DFT results

According to PET-OMat-S (machine-learned potential), In$_{2}$PSb in R3m has a G$_{VRH}$ of 20.62 GPa, a polycrystalline Young's modulus (Hill) of 53.43 GPa, an elastic stiffness coefficient c$_{11}$ of 75.37 GPa, an elastic stiffness coefficient c$_{12}$ of 27.69 GPa, an elastic stiffness coefficient c$_{13}$ of 24.90 GPa and an elastic stiffness coefficient c$_{33}$ of 86.52 GPa.

According to revTPSS, La$_{2}$Pd$_{2}$Pt$_{2}$Ga$_{3}$Al$_{3}$ in P$\bar{3}$m1 (remark: doubtful: it includes the strain energy of another functional's geometry) has an alloy formation enthalpy from the P6/mmm parent compounds La$_{2}$Pd$_{4}$Ga$_{3}$Al$_{3}$ and La$_{2}$Pt$_{4}$Ga$_{3}$Al$_{3}$ of -4.569 meV/atom.

At the PBEsol level, LiMg$_{2}$Pt in Fm$\bar{3}$m shows a mean atomic volume of 16.1 Å³ per atom.

According to PBE, the (100) surface of YMnAs2 in P4/nmm (3.9 Å film) has a magnetization M of 0.55 μB/atom.

At the MACE-MPA-0 (machine-learned potential) level, neutral Sn on the Pb site in PbSnTe$_{2}$ in P$\bar{1}$ (32-atom supercell, referenced to the pure elements) shows a defect formation energy of 0.25 eV.

According to PBE, Fe$_{3}$Co (010) in Cmmm (d$_{slab}$ = 6.0 Å) has a magnetization M of 2.43 μB/atom.

At the PBE+D3(BJ) level, Si2CGe in R3m (remark: doubtful: it includes the strain energy of another functional's geometry) shows a heat of formation of 0.32 eV per atom.

According to r2SCAN, aluminium thiophosphate (100) in I$\bar{4}$ (d$_{slab}$ = 11.1 Å) (remark: doubtful: it includes the strain energy of another functional's geometry) has a surface energy σ of 0.40 J m⁻².